DFT results

Q: What does r²SCAN give for PtBa$_{4}$O$_{6}$ in R-3c, #167?
A: The D$_{calc}$ is 7.25 g/cm³, the E$_{compound}$ − E$_{competing}$ phases is -27 meV atom⁻¹ and the E$_{coh}$ per atom is 5.17 eV atom⁻¹.

Q: What does r²SCAN give for Pd$_{3}$RhSi$_{8}$ in Pm-3m, #221?
A: The net magnetic moment μ is 0.00 Bohr magnetons per atom.

Q: What does GW (G₀W₀@r2SCAN) give for BaMg2O3 in Immm (start: r²SCAN)?
A: The calculated energy band gap is 5.63 eV.

Q: What does r2SCANh give for Ba8Sr8Ti15GeO48 in Imm2?
A: The mean atomic volume is 12.3 Å3/atom.

Task: estimate the r²SCAN result for GaCu$_{3}$Lu$_{2}$ (20-1) in Cm, #8.
Answer: surface energy per unit area 1.25 J m-2

Task: estimate the r²SCAN result for TaIrO$_{4}$ (301) in I4$_{1}$md, #109 (remark: may be polar).
Answer: surface energy per unit area 1.74 J m-2

Q: What does the study of a defect in HSE06 (with r2SCAN's lattice and size correction) give for copper at an interstitial site (Cu$_\text{i}$) in InY$_{3}$O$_{6}$ in R-3, #148?
A: The donor level below the CBM (HSE06) is 0.86 eV, the defect acceptor ionization energy E$_{A}$ − E$_{V}$ calculated with HSE06 is 4.34 eV and the ionisation energy of the defect's deepest level with respect to the nearer band edge (HSE06) is 1.55 eV.

Task: estimate the r2SCAN+rVV10 result for Ba3Te2Cl in I4/mmm.
Answer: net magnetic moment μ 0.00 Bohr magnetons per atom